Simulation summary

PBE run on MoSeTe (space group P-6m2, #187), bismuth dopant on a tellurium site, site fraction 1/8 finished: calculated HOMO-LUMO energy gap ΔE_HL = 0.000 eV
HSE03 run on In8PSb7 (space group P1) finished: calculated HOMO-LUMO energy gap ΔE_HL = 0.198 eV
LDA run on AlGaPSb (space group Pmm2, #25), neutral vacancy on the antimony sublattice, supercell of 32 atoms finished: calculated HOMO-LUMO energy gap ΔE_HL = 0.000 eV
revTPSS run on tantalum arsenide (TaAs) (space group I41md, #109) (remark: doubtful) finished: calculated HOMO-LUMO energy gap ΔE_HL = 0.026 eV